Calculated properties

| crystal | system | theory | remark | result |
|---|---|---|---|---|
| an O vacancy with added 2 H near the interface of amorphous SiO2 on amorphous InGaZnO4 (model 2) | 5.7 Å into the amorphous SiO2 from interface 2 | hybrid DFT (HSE06) | one site in one model; the passivant doesn't stay bonded at the defect; includes a wider rearrangement of the stack; an unsure charge correction; not checked against measurements | E_bind(2 H) referenced to free atoms, positive for binding, at E_F = E_V of a-InGaZnO4 10.26 eV; binding energy of 2 H relative to free atoms (positive = bound), with the Fermi level at midgap of amorphous InGaZnO4 7.64 eV |
| O vacancy with 2 added H atoms near the amorphous Al2O3/bixbyite In2O3(001) interface | depth in a-Al2O3 = 1.9 Å, relative to interface 1 | HISS | one site in one model; includes a wider rearrangement of the stack; a lower structure may be missing; the passivant doesn't stay bonded at the defect; not checked against measurements | binding energy (positive if bound) relative to 2 free H atoms (Fermi level at the VBM of bixbyite In2O3) 11.07 eV; binding energy (positive if bound) relative to 2 free H atoms (Fermi level at mid-gap of bixbyite In2O3) 7.53 eV |
| oxygen vacancy with 2 incorporated hydrogen atoms near the interface of amorphous Al2O3 on amorphous InGaZnO4 | depth in a-InGaZnO4 = 0.2 Å, relative to interface 1 | HISS | one site in one model; not checked against measurements | total energy gain from adding 2 free H atoms, with the Fermi level at the bottom of the conduction band of amorphous InGaZnO4 4.96 eV |
| oxygen vacancy with 2 incorporated hydrogen atoms near the interface of amorphous HfO2 on amorphous In2O3 | depth in a-HfO2 = 1.0 Å, relative to interface 1 | hybrid DFT (HSE06) | one site in one model; a lower structure may be missing; the passivant doesn't stay bonded at the defect; not checked against measurements | E_bind(2 H) referenced to free atoms, positive for binding, at E_F = E_V of a-In2O3 10.31 eV; binding energy of 2 H relative to free atoms (positive = bound), with the Fermi level at midgap of amorphous In2O3 8.28 eV; total energy gain from adding 2 free H atoms, with the Fermi level at the bottom of the conduction band of amorphous In2O3 6.24 eV |
| oxygen vacancy with 2 incorporated hydrogen atoms near the interface of amorphous Al2O3 on amorphous InGaZn4O7 | depth in a-Al2O3 = 0.2 Å, relative to interface 1 | DFT (r2SCAN) | one site in one model; not checked against measurements | energy released on binding 2 free H atoms at constant charge 0 4.83 eV |
| an O vacancy with added 2 H near the interface of amorphous HfO2 on amorphous In3GaZn2O8 | 0.0 Å into the amorphous HfO2 from interface 2 | DFT (r2SCAN) | one site in one model; includes a wider rearrangement of the stack; a lower structure may be missing; not checked against measurements | energy released on binding 2 free H atoms at constant charge +2 5.02 eV |
| an O vacancy with added 2 H near the interface of amorphous HfO2 on amorphous InGa3Zn2O8 | 0.1 Å into the amorphous HfO2 from interface 2 | DFT (r2SCAN) | one site in one model; the defect moves or rebonds away from this site; a lower structure may be missing; includes a wider rearrangement of the stack; not checked against measurements | energy released on binding 2 free H atoms at constant charge +2 4.25 eV |
| Zn vacancy containing 2 extra H near the interface of an amorphous HfO2 film on amorphous InGaZn4O7 | depth in a-InGaZn4O7 = 2.2 Å, relative to interface 1 | HISS | one site in one model; the defect moves or rebonds away from this site; includes a wider rearrangement of the stack; the passivant doesn't stay bonded at the defect; not checked against measurements | energy released on binding 2 free H atoms at constant charge +2 9.16 eV; E_bind(2 H) referenced to free atoms, positive for binding, at E_F = E_V of a-InGaZn4O7 12.19 eV; binding energy of 2 H relative to free atoms (positive = bound), with the Fermi level at midgap of amorphous InGaZn4O7 9.48 eV |
| oxygen vacancy with 2 incorporated hydrogen atoms near the interface of amorphous Al2O3 on amorphous InGa3Zn2O8 | depth in a-Al2O3 = 0.4 Å, relative to interface 2 | DFT (r2SCAN) | one site in one model; a nearby site is lower; a lower state of another sort isn't counted; includes a wider rearrangement of the stack; not checked against measurements | energy released on binding 2 free H atoms at constant charge 0 5.18 eV |